DFT results

When vacancy-assisted lithium migration in Ti2CN [No. 141] (ordered compound, not a random alloy, X_Ti–V_Ti pair (X = migrating atom)) is calculated with DFT-r2SCAN, the Bader charge of Li (in the lowest state) is 0.88 e, the magnetic moment of Li (in the lowest state) is 0 μB, the relaxation volume (in the lowest state) is -2.5 Å³, the shortest Li-C distance (in the lowest state) is 2.18 Å and the shortest Li-N distance (in the lowest state) is 2.18 Å.